A scandium–lanthanum defect pair (Sc_Zr–La_Zr) in monoclinic ZrO2 [P21/c] (charge -1, spin 1/2, about C1 symmetry, nucleus: Zr with 7 O at 2.06 to 2.23 Å, 3.11 Å from the atom with the most spin) was studied in HSE (remark: this charge is never the stable one; the isotropic part is numerically unsure by about 3 MHz; the isotropic part lacks core polarization), where its ⁹¹Zr principal hyperfine coupling constant of smallest magnitude equals 4.82 MHz, its ⁹¹Zr principal hyperfine coupling constant of intermediate magnitude equals 4.94 MHz and its ⁹¹Zr principal hyperfine coupling constant of largest magnitude equals 5.60 MHz.

Within HSE, a nitrogen–lanthanum defect pair (N_O–La_Zr) in zircon-type ZrSiO4 (charge +1, spin 1/2, about C1 symmetry, nucleus: Zr with 7 O at 2.04 to 2.50 Å and 1 N at 2.26 Å, 2.26 Å from the atom with the most spin) (remark: a lower, rearranged state exists; the isotropic part is numerically unsure by about 3 MHz; the isotropic part lacks core polarization) is found to have a ⁹¹Zr principal hyperfine coupling constant of smallest magnitude of 4.43 MHz, a ⁹¹Zr principal hyperfine coupling constant of intermediate magnitude of 11.6 MHz and a ⁹¹Zr principal hyperfine coupling constant of largest magnitude of 12.4 MHz.

Within HSE, a zirconium–zirconium defect pair (Zr_Y–Zr_Y) in cubic Y2O3 (charge -1, spin 1/2, on the Y site with 6 O at a mean 2.28 Å and the Y site with 6 O at a mean 2.28 Å, about C1 symmetry, nucleus: Zr with 6 O at 2.16 to 2.26 Å, part of the defect and with the most spin) (remark: hardly checked against measurements for such a metal; much of the isotropic part may be the PAW potential's error; the isotropic part is numerically unsure by about 3 MHz; the orbital term is left out, and may be large; the isotropic part lacks core polarization) is found to have a ⁹¹Zr principal hyperfine coupling constant of smallest magnitude of -57.8 MHz, a ⁹¹Zr principal hyperfine coupling constant of intermediate magnitude of -59.2 MHz and a ⁹¹Zr principal hyperfine coupling constant of largest magnitude of -90.3 MHz.

A zirconium–fluorine defect pair (Zr_Si–F_O) in alpha-quartz SiO2 (charge 0, spin 1/2, about C1 symmetry, nucleus: Zr with 3 O at 1.92 to 1.95 Å and 1 F at 2.24 Å, part of the defect and with the most spin) was studied in HSE (remark: hardly checked against measurements for such a metal; this charge is never the stable one; much of the isotropic part may be the PAW potential's error; the isotropic part is numerically unsure by about 3 MHz; the orbital term is left out, and may be large; the isotropic part lacks core polarization), where its ⁹¹Zr principal hyperfine coupling constant of smallest magnitude equals -324 MHz, its ⁹¹Zr principal hyperfine coupling constant of intermediate magnitude equals -332 MHz and its ⁹¹Zr principal hyperfine coupling constant of largest magnitude equals -375 MHz.

Within HSE, a tantalum–gallium defect pair (Ta_Hf–Ga_Hf) in ZrHfO4 [Pc] (polar orthorhombic phase, Hf and Zr in alternate (001) planes, charge +1, spin 1/2, about C1 symmetry, nucleus: Zr with 7 O at 2.01 to 2.35 Å, 2.35 Å from the atom with the most spin) (remark: a lower, rearranged state exists; the isotropic part is numerically unsure by about 3 MHz; the isotropic part lacks core polarization) is found to have a ⁹¹Zr principal hyperfine coupling constant of smallest magnitude of 4.40 MHz, a ⁹¹Zr principal hyperfine coupling constant of intermediate magnitude of 5.30 MHz and a ⁹¹Zr principal hyperfine coupling constant of largest magnitude of 5.81 MHz.

Ge on Al's site next to Zr on Al's site in wurtzite AlN [P63mc] (charge +1, spin 1/2, about Cs symmetry, nucleus: Zr with 5 N at 2.04 to 2.71 Å, part of the defect and with the most spin) was studied in HSE (remark: hardly checked against measurements for such a metal; this charge is never the stable one; much of the isotropic part may be the PAW potential's error; the isotropic part is numerically unsure by about 3 MHz; the orbital term is left out, and may be large; the isotropic part lacks core polarization), where its ⁹¹Zr principal hyperfine coupling constant of smallest magnitude equals 50.8 MHz, its ⁹¹Zr principal hyperfine coupling constant of intermediate magnitude equals 61.8 MHz and its ⁹¹Zr principal hyperfine coupling constant of largest magnitude equals 116 MHz.

Ca on Hf's site next to Zr on Hf's site in monoclinic HfO2 [P21/c] (charge -1, spin 1/2, about C1 symmetry, nucleus: Zr with 7 O at 1.95 to 2.30 Å, part of the defect, 3.83 Å from the atom with the most spin) was studied in HSE (remark: this charge is never the stable one; the isotropic part is numerically unsure by about 3 MHz; the isotropic part lacks core polarization), where its ⁹¹Zr principal hyperfine coupling constant of smallest magnitude equals -0.08 MHz, its ⁹¹Zr principal hyperfine coupling constant of intermediate magnitude equals 0.19 MHz and its ⁹¹Zr principal hyperfine coupling constant of largest magnitude equals 0.22 MHz.